hybrid DFT (HSE06) predicts that BaO2 in Pnnm has a calculated least direct gap of 5.19 eV. DFT (r2SCAN) predicts that Ba$_{4}$Si$_{4}$O$_{11}$ in P2$_{1}$ has a calculated least direct gap of 0.41 eV and a calculated band gap with spin-orbit coupling of 0.42 eV. r2SCAN+rVV10 predicts that the (111) surface of YC in C2/m has a work function of 2.90 eV. Boltzmann equation in PET-OMat, on a structure that the potential relaxed and DFT didn't gives Mg$_{4}$VO$_{5}$ in P-3m1 (temperature: 300) a share of the lattice thermal conductivity that is tunnelling between modes at 300 K by the Boltzmann equation in a learned potential of 3.40 %, a share of the heat-carrying phonons' scattering that is by four-phonon collisions at 300 K by the Boltzmann equation in a learned potential of 8.2 %, a free path beyond which half of the heat is carried at 300 K by the Boltzmann equation in a learned potential of 17.6 nm, a lattice thermal conductivity along a at 300 K by the Boltzmann equation in a learned potential of 20.86 W/(m K), a lattice thermal conductivity along b at 300 K by the Boltzmann equation in a learned potential of 20.86 W/(m K) and a lattice thermal conductivity along c at 300 K by the Boltzmann equation in a learned potential of 14.44 W/(m K). r2SCAN+rVV10 predicts that the (120) facet of K$_{3}$LiCuSiAs$_{3}$ in P2$_{1}$/m has a surface energy of 0.50 J/m2. r2SCAN+rVV10 predicts that Li2In2BiSb in P4/nmm has a net magnetic moment of 0.00 μB/atom. DFT (r2SCAN) predicts that Mg$_{2}$Cu$_{3}$Ga in R-3m (spin-orbit: if heavy) has a phonon-limited resistivity at 300 K along the best direction in r2SCAN, with any correction for spin-orbit coupling of 5.35 μΩ cm, a ratio of the highest to the lowest resistivity by direction in r2SCAN, with any correction for spin-orbit coupling of 1.27, a phonon-limited resistivity at 77 K by Ziman's formula in r2SCAN, with any correction for spin-orbit coupling of 0.91 μΩ cm, a rise of the phonon-limited resistivity with temperature at 300 K in r2SCAN, with any correction for spin-orbit coupling of 0.367 % per K, a Drude lifetime of the electrons at 300 K in r2SCAN, with any correction for spin-orbit coupling of 19.7 fs and a plasma energy in r2SCAN, with any correction for spin-orbit coupling of 6.30 eV. HSE06, with r2SCAN's spin-orbit correction gives Lu3InO6 in Ia-3 (wavelength: 193, thickness: 1200, diameter: 40, bias: 3, gap: HSE06, bands: semilocal) a calculated band gap in the photodiode of 3.78 eV. hybrid DFT (HSE06) gives rock-salt ScN a calculated band gap of 0.92 eV. Experiment gives it a band gap of 0.9 eV. hybrid DFT (HSE06) predicts that YSnRuO6 in Pna21 has a calculated least direct gap of 2.44 eV. HSEsol gives Li$_{2}$Ti$_{3}$Pd$_{2}$AgIn$_{3}$ in Imm2 a calculated band gap of 0.57 eV. DFT (PBEsol) predicts that YPtSbO6 in P312 has a net magnetic moment of 0.00 μB/atom. ensemble Monte Carlo (on r2SCAN's valleys corrected by HSE06, with an input set by hand) gives Be2GeO4 in I-42d (bands: hse06, direction: fastest, kelvin: 300, field: 100, length: 50, alpha: 0.27) (remark: with an input chosen by hand) a maximum drift velocity of electrons of 2.29 10⁷ cm/s, a field at which electrons reach 90% of their maximum velocity of 730 kV/cm, a field at the electrons' peak velocity of 1100 kV/cm, a fall of the electrons' velocity between the field of its maximum and twice that field of 24 %, a drift velocity of electrons at 100 kV/cm of 1.00 10⁷ cm/s and a mean energy of electrons at 100 kV/cm of 0.057 eV. DFT (r2SCAN) gives Ni$_{3}$Ge in P6$_{3}$/mmc (spin-orbit: if heavy) a phonon-limited resistivity at 300 K along the best direction in r2SCAN, with any correction for spin-orbit coupling of 7.15 μΩ cm, a ratio of the highest to the lowest resistivity by direction in r2SCAN, with any correction for spin-orbit coupling of 3.09, a phonon-limited resistivity at 77 K by Ziman's formula in r2SCAN, with any correction for spin-orbit coupling of 1.84 μΩ cm, a rise of the phonon-limited resistivity with temperature at 300 K in r2SCAN, with any correction for spin-orbit coupling of 0.369 % per K, a Drude lifetime of the electrons at 300 K of 21.3 fs and a plasma energy in r2SCAN of 4.20 eV. r2SCAN with the coupling to phonons predicts that V5SiC2 in I4/mcm has a Sommerfeld coefficient γ in r2SCAN, with any correction for spin-orbit coupling of 9.59 mJ/(mol K²). r2SCAN+rVV10 predicts that RbSr$_{10}$PbSb$_{9}$ in Iba2 has a density of 5.19 g/cm³, an energy above competing phases of 5 meV/atom and a cohesive energy of 3.44 eV/atom. DFT (r2SCAN) gives Tl$_{2}$Zn$_{3}$Se$_{4}$ in P2/c a shear modulus of 12 GPa and a Young's modulus of 33 GPa. DFT (r2SCAN) gives ZrTa$_{3}$NbN$_{6}$ in P6$_{3}$22 a density of 10.79 g/cm³, an energy above competing phases of 11 meV/atom, a cohesive energy of 7.33 eV/atom and a states at Fermi level of 0.07 per eV per atom. hybrid DFT (HSE06) gives NaFeS2 in Pna21 a calculated least direct gap of 2.55 eV. Boltzmann equation in r2SCAN, with Ca's mass set to 24.3 predicts that CaTa$_{2}$O$_{4}$ in Pbcm (temperature: 300, mass of: Ca, mass: 24.3) has a mean lattice thermal conductivity at 300 K by the Boltzmann equation in r2SCAN, with one element's mass changed of 40.10 W/(m K), a lattice thermal conductivity in its best direction at 300 K by the Boltzmann equation in r2SCAN, with one element's mass changed of 55.30 W/(m K), a lattice thermal conductivity in its worst direction at 300 K by the Boltzmann equation in r2SCAN, with one element's mass changed of 12.12 W/(m K), a ratio of the best direction's lattice thermal conductivity to the worst's at 300 K by the Boltzmann equation in r2SCAN, with one element's mass changed of 4.56, a mean lattice thermal conductivity with one isotope of each element at 300 K by the Boltzmann equation in r2SCAN, with one element's mass changed of 40.55 W/(m K) and a mean width of the phonons, as a share of their frequency, at 300 K by the Boltzmann equation in r2SCAN, with one element's mass changed of 0.55 %. vdW-DF-cx predicts that GeSeS in P2$_{1}$/c has a density of 4.01 g/cm³ and an energy above competing phases of 13 meV/atom. Experimentally, GeSeS (β) has a density of 3.6 g/cm³ (phase obtained by shock compression). DFT (r2SCAN) gives Ta$_{2}$CN in P-6m2 a formation energy of -0.82 eV/atom. r2SCAN+U, harmonic gives LiIrMo3O8 in P63mc a lowest optical phonon at Γ (negative if imaginary) by r2SCAN+U of 91 cm⁻¹, a highest phonon at Γ without the LO shift by r2SCAN+U of 811 cm⁻¹, a lowest phonon among the waves that double the cell (negative if imaginary) by r2SCAN+U of 56 cm⁻¹, a most imaginary phonon (negative, or 0 if there is none) by r2SCAN+U of 0 cm⁻¹, a top of the phonon spectrum by r2SCAN+U of 813 cm⁻¹ and a mean phonon frequency by r2SCAN+U of 423 cm⁻¹. r2SCAN+rVV10 gives the (100) surface of NbW5B3 in Ima2 a surface energy of 3.32 J/m2. r2SCAN+rVV10 predicts that CdZn$_{2}$As$_{2}$ in P4$_{2}$/nmc has a volume of 21.8 Å³/atom. hybrid DFT (HSE06) predicts that beta-Al$_{2}$TiO$_{5}$ has a static dielectric constant of 14.5. Boltzmann equation in r2SCAN predicts that LiNd$_{2}$HO$_{3}$ in Immm has a share of the lattice thermal conductivity that is tunnelling between modes at 300 K by the Boltzmann equation in r2SCAN of 7.00 %, a ratio of the best direction's lattice thermal conductivity to the worst's at 300 K by the Boltzmann equation in r2SCAN of 1.14, a lattice thermal conductivity in its worst direction at 300 K by the Boltzmann equation in r2SCAN of 5.13 W/(m K), a mean width of the phonons, as a share of their frequency, in r2SCAN at 300 K of 7.6 % and a mean lattice thermal conductivity in r2SCAN at 300 K of 5.45 W/(m K). Boltzmann equation in r2SCAN gives MgSe$_{2}$ in Pnnm (temperature: 300) a mean lattice thermal conductivity in r2SCAN at 300 K of 6.8 W/(m K), a lattice thermal conductivity in its worst direction at 300 K by the Boltzmann equation in r2SCAN of 5.24 W/(m K), a ratio of the best direction's lattice thermal conductivity to the worst's at 300 K by the Boltzmann equation in r2SCAN of 1.69, a mean width of the phonons, as a share of their frequency, at 300 K by the Boltzmann equation in r2SCAN of 1.65 % and a share of the lattice thermal conductivity that is tunnelling between modes at 300 K by the Boltzmann equation in r2SCAN of 1.44 %. DFT (r2SCAN) predicts that zircon-type TaBO$_{4}$ (temperature: 300) has a lattice thermal conductivity in its best direction at 300 K by the Boltzmann equation in r2SCAN of 52.00 W/(m K), a mean lattice thermal conductivity with one isotope of each element at 300 K by the Boltzmann equation in r2SCAN of 46.25 W/(m K), a share of the heat-carrying phonons' scattering that is by four-phonon collisions at 300 K by the Boltzmann equation in r2SCAN of 2.3 %, a free path beyond which half of the heat is carried at 300 K by the Boltzmann equation in r2SCAN of 189.0 nm, a lattice thermal conductivity along a at 300 K by the Boltzmann equation in r2SCAN of 43.14 W/(m K) and a lattice thermal conductivity along b at 300 K by the Boltzmann equation in r2SCAN of 43.14 W/(m K). DFT (r2SCAN) gives Rb3K3BaHfNb6O21 in P1 a largest coupling of a longitudinal thickness vibration of 50.8 %, a largest longitudinal piezoelectric strain coefficient of 193.5 pC/N, a largest longitudinal piezoelectric stress coefficient of 8.95 C/m², a largest transverse coefficient e31,f of a clamped film of 13.41 C/m², a largest longitudinal piezoelectric voltage coefficient of 114.9 mV m/N and a largest harvesting figure e31,f²/ε of 110.4 GPa. DFT (r2SCAN) gives the (110) facet of NiCuAl$_{2}$ in Fm-3m (no spin) a work function of 4.75 eV. DFT (r2SCAN) predicts that the (110) facet of wolframite-type ScTaO$_{4}$ has a surface energy of 1.35 J/m2.